AgPt₂Ca₃ (Cmmm) by r²SCAN => mean Bader basin volume (Ca) 13.3 Å³, mean Bader basin volume (Pt) 31.9 Å³, mean Bader basin volume (Ag) 28.4 Å³
La₄BaSe₆ (Cmcm) by r2SCAN+rVV10 => mean Bader basin volume (Ba) 27.6 Å³, mean Bader basin volume (La) 23.0 Å³, mean Bader basin volume (Se) 36.3 Å³
Ga₄Au₂Hf₃ (C2/m) by r²SCAN => mean Bader basin volume (Hf) 15.0 Å³, mean Bader basin volume (Au) 23.1 Å³, mean Bader basin volume (Ga) 16.7 Å³
Ag₂PdS₂O₈ (P1̄) by r²SCAN => mean Bader basin volume (Ag) 20.0 Å³, mean Bader basin volume (Pd) 18.7 Å³, mean Bader basin volume (S) 3.6 Å³, mean Bader basin volume (O) 14.3 Å³
CuLa₂Ge₃ (Pmm2) by r²SCAN => mean Bader basin volume (La) 23.3 Å³, mean Bader basin volume (Cu) 18.4 Å³, mean Bader basin volume (Ge) 23.7 Å³
MgCe₂Rb₃Se₆ (C2/m) by r2SCAN+rVV10 => mean Bader basin volume (Rb) 28.4 Å³, mean Bader basin volume (Ce) 20.3 Å³, mean Bader basin volume (Mg) 6.8 Å³, mean Bader basin volume (Se) 39.1 Å³
Ir₂MnCa₂ (Immm) by r²SCAN => mean Bader basin volume (Ca) 13.7 Å³, mean Bader basin volume (Mn) 17.2 Å³, mean Bader basin volume (Ir) 29.4 Å³
MoWScO₆ (P3̄1c) by r2SCAN+U => mean Bader basin volume (Sc) 8.3 Å³, mean Bader basin volume (W) 8.5 Å³, mean Bader basin volume (Mo) 12.8 Å³, mean Bader basin volume (O) 12.5 Å³
C₇H₆N₂O₅ (Cc) by r2SCAN+rVV10 => mean Bader basin volume (C) 9.2 Å³, mean Bader basin volume (H) 5.9 Å³, mean Bader basin volume (O) 15.2 Å³, mean Bader basin volume (N) 6.8 Å³
AlIrFeNb (F4̄3m) by r²SCAN => mean Bader basin volume (Nb) 12.7 Å³, mean Bader basin volume (Fe) 13.6 Å³, mean Bader basin volume (Ir) 24.9 Å³, mean Bader basin volume (Al) 6.3 Å³
LiPaBr5 (C2/c) by r2SCAN+rVV10 => mean Bader basin volume (Li) 4.0 Å³, mean Bader basin volume (Pa) 20.9 Å³, mean Bader basin volume (Br) 42.3 Å³
Ni₂ZnCdF₈ (Cmmm) by r2SCAN+U => mean Bader basin volume (Cd) 13.9 Å³, mean Bader basin volume (Zn) 8.5 Å³, mean Bader basin volume (Ni) 9.1 Å³, mean Bader basin volume (F) 13.2 Å³